hydrogen interstitial (H_i) in low-density amorphous InGaZnO4, density 5.24 g/cc was studied in HSE06 (relaxed in HSE06) + transition-state theory with r2SCAN prefactors (remark: a learned potential made the glass; the activation energy is too high, to judge by measurements), where its standard deviation over samples of Ea for defect diffusion, charge state +1, T from 100 to 400 °C equals 0.19 eV. an O vacancy in amorphous In-Ga-Zn oxide (In:Ga:Zn = 1:3:2) was studied in r2SCAN + transition-state theory (remark: a learned potential made the glass; not checked against measurements), where its standard deviation over samples of Ea for defect diffusion, charge state +2, T from 100 to 400 °C equals 0.21 eV. Within HISS + transition-state theory with r2SCAN prefactors, interstitial H in amorphous In-Ga-Zn oxide (In:Ga:Zn = 3:1:2) (remark: a learned potential made the glass; the activation energy is too high, to judge by measurements) is found to have a standard deviation over samples of Ea for defect diffusion, charge state +1, T from 100 to 400 °C of 0.19 eV. Within HISS + transition-state theory with r2SCAN prefactors, interstitial hydrogen in amorphous indium gallium zinc oxide (In:Ga:Zn = 2:1:2) (remark: a learned potential made the glass; the activation energy is too high, to judge by measurements) is found to have a standard deviation over samples of Ea for defect diffusion, charge state +1, T from 100 to 400 °C of 0.24 eV. interstitial hydrogen in amorphous indium gallium zinc oxide (In:Ga:Zn = 1:3:6) was studied in HSE06 + transition-state theory with r2SCAN prefactors (remark: a learned potential made the glass; the activation energy is too high, to judge by measurements), where its standard deviation over samples of Ea for defect diffusion, charge state +1, T from 100 to 400 °C equals 0.12 eV. Within DD-PBE0 + transition-state theory with r2SCAN prefactors, oxygen vacancy (V_O) in amorphous indium gallium zinc oxide with In:Ga:Zn = 1:1:4 (remark: a learned potential made the glass; not checked against measurements) is found to have a standard deviation over samples of Ea for defect diffusion, charge state +2, T from 100 to 400 °C of 0.14 eV. hydrogen interstitial (H_i) in amorphous In-Ga oxide with In:Ga = 3:1 was studied in HSE06 + transition-state theory with r2SCAN prefactors (remark: a learned potential made the glass; the activation energy is too high, to judge by measurements), where its standard deviation over samples of Ea for defect diffusion, charge state +1, T from 100 to 400 °C equals 0.22 eV. an O vacancy in amorphous In-Ga oxide (In:Ga = 1:1) was studied in r2SCAN + transition-state theory (remark: a learned potential made the glass; not checked against measurements), where its standard deviation over samples of Ea for defect diffusion, charge state +2, T from 100 to 400 °C equals 0.24 eV. an O vacancy in amorphous In-Ga-Zn oxide (In:Ga:Zn = 2:1:1) was studied in HSE06 + transition-state theory with r2SCAN prefactors (remark: a learned potential made the glass; not checked against measurements), where its standard deviation over samples of Ea for defect diffusion, charge state +2, T from 100 to 400 °C equals 0.21 eV. hydrogen interstitial (H_i) in amorphous In-Ga oxide with In:Ga = 2:1 was studied in HSE06 + transition-state theory with r2SCAN prefactors (remark: a learned potential made the glass; the activation energy is too high, to judge by measurements), where its standard deviation over samples of Ea for defect diffusion, charge state +1, T from 100 to 400 °C equals 0.13 eV. Within r2SCAN + transition-state theory, interstitial H in amorphous In-Ga-Zn oxide (In:Ga:Zn = 2:2:1) (remark: a learned potential made the glass; the activation energy is too high, to judge by measurements) is found to have a standard deviation over samples of Ea for defect diffusion, charge state +1, T from 100 to 400 °C of 0.08 eV. Within r2SCAN + transition-state theory, interstitial hydrogen in amorphous indium gallium zinc oxide (In:Ga:Zn = 4:2:3) (remark: a learned potential made the glass; the activation energy is too high, to judge by measurements) is found to have a standard deviation over samples of Ea for defect diffusion, charge state +1, T from 100 to 400 °C of 0.13 eV. oxygen vacancy (V_O) in amorphous indium gallium zinc oxide with In:Ga:Zn = 1:2:1 was studied in HISS + transition-state theory with r2SCAN prefactors (remark: a learned potential made the glass; not checked against measurements), where its standard deviation over samples of Ea for defect diffusion, charge state +2, T from 100 to 400 °C equals 0.26 eV. Within r2SCAN + transition-state theory, V_O in amorphous In-Zn-O (In:Zn = 1:2 at. ratio) (remark: a learned potential made the glass; not checked against measurements) is found to have a standard deviation over samples of Ea for defect diffusion, charge state +2, T from 100 to 400 °C of 0.21 eV. Within HSE06 (relaxed in HSE06) + transition-state theory with r2SCAN prefactors, interstitial H in amorphous In-Ga-Zn oxide (In:Ga:Zn = 2:1:3) (remark: a learned potential made the glass; the activation energy is too high, to judge by measurements) is found to have a standard deviation over samples of Ea for defect diffusion, charge state +1, T from 100 to 400 °C of 0.14 eV. V_O in amorphous Ga-Zn-O (Ga:Zn = 5:1 at. ratio) was studied in DD-PBE0 + transition-state theory with r2SCAN prefactors (remark: a learned potential made the glass; not checked against measurements), where its standard deviation over samples of Ea for defect diffusion, charge state +2, T from 100 to 400 °C equals 0.28 eV.